compound	system	theory	remark	result
bare Ru(0001) surface	reaction Hf(NMe2)4 → C8H23HfN4* + H* (by C-H scission; Hf(NMe2)4 = tetrakis(dimethylamido)hafnium) at a full inhibitor layer of 1,3-dimethylimidazol-2-ylidene (bound by IMe → C5H7N2* + ½ H2; 3.8 per nm²), less one molecule per cell,, 1.57 nm² cell	r2SCAN+rVV10	-	transition-state C–H distance (reacting atoms) 1.56 Å; transition-state H–Ru distance (reacting atoms) 1.64 Å; transition-state C–Ru distance (reacting atoms) 2.40 Å
bare Cu(111) surface	reaction RuCp2 → C10H9Ru* + H* (by C-H scission; RuCp2 = bis(cyclopentadienyl)ruthenium) at a full inhibitor layer of ethanol (bound by EtOH → C2H5O* + ½ H2; 4.7 per nm²), 1.48 nm² cell	r2SCAN+rVV10	an unconfirmed saddle; the inhibitors move aside, over an unknown barrier	transition-state C–H distance (reacting atoms) 1.59 Å; transition-state H–Cu distance (reacting atoms) 1.81 Å; transition-state C–Cu distance (reacting atoms) 2.04 Å